DFT results

TASK run on CsCl-type ruthenium monosilicide (space group Pm-3m, cubic), uniaxial [111] strain of -1.2% finished: density of states within about 0.2 eV of the Fermi level = 0.079 states/eV per atom
HLE16 run on Al2S2Se (space group Imm2) finished: mean electron effective mass = 0.42 electron masses